Simulation summary

We ran r2SCAN+U+rVV10 on KMnSnI5 (C2/c) and found that its formation enthalpy is -0.9 eV/atom.
When orthorhombic cesium thallium tantalum oxide (CsTl2TaO4) (Imm2) is calculated with r2SCAN, the formation enthalpy is -2.0 eV/atom.
We ran r2SCAN+rVV10 on trigonal rubidium barium plutonium chloride (RbBaPuCl6) (P-31c) and found that its formation enthalpy is -2.6 eV/atom.
We ran r2SCAN on tetragonal PaCoPN (P4/nmm) and found that its formation enthalpy is -1.4 eV/atom.
When rhombohedral sodium scandium neptunium sulfide (Na4Sc3NpS8) (R-3m) is calculated with r2SCAN, the formation enthalpy is -2.0 eV/atom.
When hexagonal Ca5V3O12Cl (P6_3/m) is calculated with r2SCAN, the formation enthalpy is -3.1 eV/atom.
We ran r2SCAN on orthorhombic barium rhodium germanide (Ba2Rh5Ge4) (Fmmm) and found that its formation enthalpy is -0.7 eV/atom.
When tetragonal radium zirconium selenide (Ra2ZrSe4) (I4/mmm) is calculated with r2SCAN+rVV10, the formation enthalpy is -2.0 eV/atom.
When orthorhombic CaMnOS (Cmc2_1) is calculated with r2SCAN, the formation enthalpy is -2.2 eV/atom.
When orthorhombic strontium titanium hydride (SrTiH5) (Pnma) is calculated with r2SCAN, the formation enthalpy is -0.5 eV/atom.
When trigonal sodium zirconium oxide (Na4Zr5O12) (P-3m1) is calculated with r2SCAN, the formation enthalpy is -3.1 eV/atom.
We ran r2SCAN+rVV10 on orthorhombic francium palladium telluride (Fr2Pd3Te4) (Fmmm) and found that its formation enthalpy is -0.7 eV/atom.
We ran r2SCAN+rVV10 on orthorhombic nickel bismuth sulfide (Ni2BiS) (Pmma) and found that its formation enthalpy is -0.2 eV/atom.
When Ti7Nb3 (Immm) is calculated with r2SCAN, the formation enthalpy is 0.1 eV/atom.
When orthorhombic CsNa2Bi intermetallic (Pmmn) is calculated with r2SCAN+rVV10, the formation enthalpy is -0.5 eV/atom.
When Ac5Ta2O12 (C2/m) is calculated with r2SCAN, the formation enthalpy is -3.5 eV/atom.
When Ba2CaC6O6N6 (R-3) is calculated with r2SCAN, the formation enthalpy is -1.4 eV/atom.
When hexagonal SrRh3Ga2 intermetallic (P6/mmm) is calculated with r2SCAN, the formation enthalpy is -0.7 eV/atom.
We ran r2SCAN+U on rhombohedral cesium mercury uranium iodide (CsHg2UI6) (R-3) and found that its formation enthalpy is -0.8 eV/atom.
When monoclinic potassium cobalt vanadium sulfide (KCoVS3) (P2_1/m) is calculated with r2SCAN, the formation enthalpy is -1.1 eV/atom.
We ran r2SCAN+rVV10 on tetragonal Ba2RhPd3Bi4 intermetallic (P-4m2) and found that its formation enthalpy is -0.6 eV/atom.
When orthorhombic NiSbAs (Pmn2_1) is calculated with r2SCAN, the formation enthalpy is -0.2 eV/atom.
We ran r2SCAN on orthorhombic lithium zinc vanadate (Imma) and found that its formation enthalpy is -2.3 eV/atom.
We ran r2SCAN on orthorhombic lithium calcium germanide (LiCaGe) (Pnma) and found that its formation enthalpy is -0.5 eV/atom.
When SrPt3Si2 (P63/mmc) is calculated with r2SCAN, the formation enthalpy is -0.9 eV/atom.
We ran r2SCAN on tetragonal ScMg2Cu intermetallic (I4/mmm) and found that its formation enthalpy is -0.1 eV/atom.
We ran r2SCAN on orthorhombic calcium lanthanum silicide (Ca3La3Si4) (Amm2) and found that its formation enthalpy is -0.7 eV/atom.
When orthorhombic MgZn10In intermetallic (Pmmm) is calculated with r2SCAN, the formation enthalpy is 0.0 eV/atom.
When monoclinic BaAt2·2H2O (C2/c) is calculated with r2SCAN, the formation enthalpy is -1.3 eV/atom.
When Sc3Zr3RhTe2 (P-62m) is calculated with r2SCAN, the formation enthalpy is -0.8 eV/atom.
We ran r2SCAN on rhombohedral lithium hexafluorotantalate (R-3) and found that its formation enthalpy is -3.5 eV/atom.
We ran r2SCAN+rVV10 on monoclinic C4H9FeN2O2S (C2/m) and found that its formation enthalpy is -0.2 eV/atom.